Computed values

| compound | space group | method | remark | transverse wave speed cT in a polycrystalline solid [km s⁻¹] | θD from elastic constants [K] |
|---|---|---|---|---|---|
| Co4Ni3Pt3Cu2 | I4/mmm | EAM (force field) | - | 2.081 | 306.9 |
| Ag4 Ba3 Ca1 Sn4 | #5 | MACE-MPA-0 (machine-learned potential) | - | 1.756 | 188.1 |
| Cu2 Li1 S1 Se3 V1 | #8 | DFT-LDA | - | 1.634 | 197.0 |
| Cu2 Ga6 Ti3 Zn1 | #12 | PET-OMat-S (machine-learned potential) | - | 2.949 | 396.9 |
| Ni5Pt3Al2 | Pm | EAM (force field) | - | 1.883 | 270.4 |
| Ir1 Mn2 Rh3 Ta2 | #69 | PET-OMat-S (machine-learned potential) | - | 2.837 | 383.6 |
| Au2 Cr1 Fe1 Pd8 | #69 | PET-OMat-S (machine-learned potential) | not the ground state | 1.972 | 265.4 |
| Ge1 S1 Se2 Sn2 | #8 | GGA-PBEsol | - | 2.152 | 246.5 |
| As2 Cu1 Hg2 O8 | #2 | GGA-PBEsol | - | 1.541 | 210.2 |
| CuAg | Pmmn | HSE06 hybrid DFT | - | 1.700 | 231.2 |
| Rb3Sc3Te4Se2 | C2/m | PET-MAD-S 1.6 (machine-learned potential) | - | 2.169 | 225.6 |
| Cr2 Se1 Te3 | #4 | SevenNet-0 (machine-learned potential) | - | 2.136 | 246.2 |
| Ga4AlP4As | I-4m2 | GGA-PBEsol | - | 3.489 | 420.2 |
| Ba1 Ca1 Fe1 O5 Sr1 | #44 | GGA-PBEsol | doubtful | 3.376 | 470.0 |
| Ag1 Ba1 Na1 S1 Sn1 Te3 | #1 | GGA-PBEsol | - | 1.451 | 153.3 |
| Al5 As6 Ga1 | #21 | r2SCAN meta-GGA | - | 3.389 | 394.7 |
| Fe4 Mo1 | #87 | GGA-PBEsol | - | 3.300 | 482.8 |
| Ba1 Ca4 Sb4 Sr3 | #38 | PET-OMat-S (machine-learned potential) | - | 2.341 | 233.6 |
| Y3CuPd2In3 | P-6 | PET-MAD-S 1.6 (machine-learned potential) | - | 2.100 | 251.3 |
| zinc-blende SnC | - | r2SCAN meta-GGA | - | 3.713 | 484.4 |
| As1 Ga5 P4 | #119 | GGA-PBEsol | - | 3.397 | 409.2 |
| S1 Se1 Sn2 Te2 | #5 | GGA-PBEsol | - | 1.489 | 158.5 |
| WPd2 | Immm | r2SCAN meta-GGA | - | 2.772 | 375.2 |
| CsRb5OTe2 | Cm | GGA-PBEsol | - | 1.465 | 145.7 |
| K4Pb2BiSb3 | Cm | PET-MAD-S 1.6 (machine-learned potential) | - | 1.192 | 112.8 |
| Cu1 Ga1 Se1 Te1 | #9 | PET-OMAD-S (machine-learned potential) | - | 2.051 | 236.7 |
| Al1 Cu1 Ti1 Zn1 | #47 | HSE06 hybrid DFT | doubtful: it relaxed to a cell whose proportions differ from the given one's by over 8% | 2.910 | 397.1 |
| Co2 Ga3 Nb3 | #189 | GGA-PBEsol | - | 2.976 | 404.0 |
| Si1 Sn1 | #58 | r2SCAN meta-GGA | - | 3.057 | 336.0 |
| Br3 Cl5 Sr4 | #6 | GGA-PBEsol | - | 1.733 | 183.1 |
| Hg2 Mg4 S1 Te5 | #1 | PET-OMAD-S (machine-learned potential) | - | 1.476 | 156.2 |
| Mo2 Nb1 Ta1 W8 | #2 | SevenNet-l3i5 (machine-learned potential) | - | 2.158 | 285.6 |